First-principles data

an interstitial Cu atom at the Si₀.₅Ge₀.₅-on-Si(111) interface (2D concentration of 0.65×10¹⁴ atoms per cm²) was studied in DFT (r2SCAN) (remark: another sort of site lies lower; the alloy is an ordered stand-in), where its segregation energy from bulk Si equals 0.00 eV and its ΔE_seg (Si₀.₅Ge₀.₅ bulk → interface) equals -0.25 eV.

Within r2SCAN+rVV10, LaOCl (001) deposited on Mo₂N (001) (remark: carriers leaked into the film; this method missed its lab check) is found to have a film electronic permittivity (out-of-plane) of 3.95.